Calculated properties

* amorphous multicomponent oxide with In, Ga and Zn cations in a mole ratio of 1:1:2, O atom (bonded to 1 In and 2 Zn; 2.82 Å from the defect) at an O vacancy with one H 3.1 Å away (charge -1; as H on metal; the missing O was bonded to 1 In, 1 Ga and 2 Zn; the metals nearest to the vacant site are In at 1.7 Å, In at 2.1 Å, Zn at 2.2 Å, Ga at 2.7 Å and Zn at 3.2 Å): HSE06 on r²SCAN geometries (remark: such values missed their lab check; a learned potential made the glass; metals trap two of the electrons, and in HSE06 such forms are almost never as stable as charge +1; includes a lasting rearrangement of the glass) ¹⁷O quadrupolar coupling constant C_Q 4.33 MHz
* amorphous multicomponent oxide with In, Ga and Zn cations in a mole ratio of 1:1:4, O atom (bonded to 1 In and 3 Zn; 2.95 Å from the defect) at an O vacancy holding one H (charge -1; as H on metal; the missing O was bonded to 1 Ga and 2 Zn; nearest metals Ga at 1.6 Å, Zn at 1.7 Å, Zn at 2.3 Å, Zn at 3.1 Å and Zn at 3.2 Å): r2SCAN (remark: such values missed their lab check; a learned potential made the glass; metals trap two of the electrons, and in HSE06 such forms are almost never as stable as charge +1; the sign means little, as η is near 1) ¹⁷O quadrupolar coupling constant C_Q 2.16 MHz, electric field gradient asymmetry parameter 1
* amorphous multicomponent oxide with In, Ga and Zn cations in a mole ratio of 2:3:1, O atom (bonded to 2 In, 1 Ga and 1 Zn; 3.59 Å from the defect) (the lower in coupling of 2 such) at an O vacancy holding two H (charge +2; as one H on metal and a hydroxyl; the missing O was bonded to 1 In and 2 Ga; nearest metals Ga at 1.9 Å, In at 2.1 Å, Ga at 2.5 Å, In at 3.1 Å and Ga at 3.5 Å): r2SCAN (remark: such values missed their lab check; a learned potential made the glass) ¹⁷O quadrupolar coupling constant C_Q -2.87 MHz, electric field gradient asymmetry parameter 0.41
* amorphous multicomponent oxide with In, Ga and Zn cations in a mole ratio of 1:4:1, O atom (bonded to 2 Ga and 2 Zn; 2.59 Å from the defect) at an O vacancy holding one H (charge -1; as H on metal; the missing O was bonded to 2 Ga and 1 Zn; nearest metals Ga at 1.5 Å, Ga at 1.5 Å, Zn at 2.1 Å, Zn at 3.5 Å and Zn at 3.6 Å): r2SCAN (remark: such values missed their lab check; a learned potential made the glass; metals trap two of the electrons, and in HSE06 such forms are almost never as stable as charge +1; the sign means little, as η is near 1) ¹⁷O quadrupolar coupling constant C_Q -3.08 MHz, electric field gradient asymmetry parameter 0.97
* non-crystalline Ga2O3, O atom (bonded to 3 Ga at 1.85 to 2.00 Å) (the higher in coupling of 2 such), defect-free, melt-quenched sample 5: LAK on r²SCAN geometries (remark: such values missed their lab check; a learned potential made the glass) ¹⁷O quadrupolar coupling constant C_Q 5.95 MHz
* amorphous ternary oxide containing indium and zinc in a mole ratio of 1 to 3, O atom (bonded to 2 In and 2 Zn; 2.73 Å from the defect) at interstitial H (charge +1; as a hydroxyl; nearest metals Zn at 2.4 Å, Zn at 2.5 Å, In at 2.6 Å, In at 2.7 Å and In at 2.7 Å): r2SCAN (remark: such values missed their lab check; a learned potential made the glass) ¹⁷O quadrupolar coupling constant C_Q 1.92 MHz, electric field gradient asymmetry parameter 0.66
* amorphous In-Ga-Zn oxide (In:Ga:Zn = 3:1:1), O atom (bonded to 2 In and 1 Ga at 1.91 to 2.28 Å), defect-free, quenched sample 7: LAK on r²SCAN geometries (remark: such values missed their lab check; a learned potential made the glass) ¹⁷O quadrupolar coupling constant C_Q 4.60 MHz
* amorphous multicomponent oxide with In, Ga and Zn cations in a mole ratio of 1:3:2, O atom (bonded to 1 Ga and 3 Zn; 2.88 Å from the defect) at interstitial H (charge -1; as H on metal; nearest metals Zn at 1.6 Å, Ga at 1.9 Å, Ga at 2.7 Å, Zn at 2.7 Å and Zn at 3.6 Å): LAK on r²SCAN geometries (remark: such values missed their lab check; a learned potential made the glass; usually not the lowest form at this charge) ¹⁷O quadrupolar coupling constant C_Q 3.17 MHz